First-principles data

Calculations on a pair made of silicon on the hafnium site and sulfur on the oxygen site in m-HfO₂ (defect charge -1, S = 1/2, O position (4 × Hf, d_avg = 2.20 Å), ~C1 point symmetry) with HSE06 (remark: this charge is never the stable one) yield a total net spin on hafnium atoms of 0.18 electrons, a total net spin on oxygen atoms of 0.28 electrons, a total net spin on sulfur atoms of 0.14 electrons and a total net spin on silicon atoms of 0.40 electrons.

Calculations on conversion of surface-bound cyclo[CH₂CH₂CHCHCH₂CHCHCH] to cyclo[CH₂CHCHCH₂CHCHCHCH] by O adatoms, with OH* as co-product, on Rh(100) with rev-vdW-DF2 yield a length of the breaking C-H bond in the transition state of 1.37 Å, a TS H···O distance (bond formation) of 1.19 Å, an abs(ν_imag) at the TS, rigid slab of 1289 cm⁻¹, a net Bader charge of the adsorbate at the transition state of -0.73 e and a ZPE correction to the forward barrier of -0.12 eV.

With r2SCAN on r2SCAN+rVV10 geometries, we obtain for the reaction Si-C + CH3OH → Si-OCH3 + H-C of one molecule with one Si-C bond in hydrogenated amorphous SiC with 42 atomic percent hydrogen (simulated as Si₄₀C₄₄H₆₀) (avg. over 3 typical bond sites) (remark: barely checked against measurements; the glass is a bond-switching model; probably about 0.2 eV too low, to judge by coupled cluster on molecules; at some sites a higher saddle may lie on the way) a relative TS energy ΔETS (w.r.t. the gas-phase reactant and guest-free glass) of 3.40 eV and an E_act with respect to the molecule's most favorable state next to the bond of 2.83 eV.

With PBEsol ΔSCF on r2SCAN+rVV10 geometries, we obtain for a C atom (in C2H5Zn; bonded to 3 H and C) of reacted ZnEt2 (split into C2H6OZn (with OH from the slab, on O) and C2H5 (on Ge)) on Ge(100)-(2×1) with one OH and one H coadsorbed on each dimer in a non-alternating arrangement along the row (adsorbate coverage of 0.78 per nm²) (remark: not checked against measurements; other products may be lower) a C 1s chemical shift with respect to C bonded to 3 H and C in diethylzinc vapor of -1.34 eV.

With r2SCAN ΔSCF on r2SCAN+rVV10 geometries, we obtain for a Xe atom (no bond to the surface) of reacted XeF2 (split into Xe (with no bond to the surface) and 2 × F (on Ti)) on hydroxylated anatase TiO2(001), with 4.7 terminal OH per nm² (coverage 0.78 per nm²) (remark: its lab check passed, but had no case like this; the real surface's full reconstruction is left out; other products may be lower) a BE(Xe 3d5/2) relative to E_vac of the surface prior to adsorption (single-line experimental calibration) of 675.12 eV.

With rev-vdW-DF2, we obtain for the band of the antisymmetric C-H stretch of CH3 bonded to Si (6 modes per cell) at the reacting site before the step O-SiMe3* + SiH(NMe2)3 → O-SiH(NMe2)2* + SiMe3(NMe2) (earlier: SiMe3(NMe2) binds at O-H and loses NMe2 as HNMe2) on α-cristobalite SiO2(101) with 4.9 single silanols per nm² (1.6 nm² cell) a mean length of the bonds involved in the stretch of 1.103 Å.

Calculations on O on C's site next to Sn on C's site in C (Fd-3m) (charge -1, spin 1/2, about C1 symmetry, nucleus: O with 1 C at 1.30 Å and 1 Sn at 1.84 Å, part of the defect, 1.87 Å from the atom with the most spin) with HSE06 yield a net p-electron spin within the atom's projector augmented-wave sphere of 0.049 electrons.

With binary-encounter-Bethe (BEB) theory on G0W0 levels//ωB97X-D3(BJ), we obtain for gaseous CF3CH=CHF (name: (E)-1,3,3,3-tetrafluoropropene) (remark: not checked against measurements) a kiz (Maxwellian, Te = 2 eV) of 5.5e-17 m³/s, a kiz (Maxwellian, Te = 3 eV) of 6.5e-16 m³/s, a kiz (Maxwellian, Te = 5 eV) of 6.1e-15 m³/s and a kiz (Maxwellian, Te = 10 eV) of 4.5e-14 m³/s.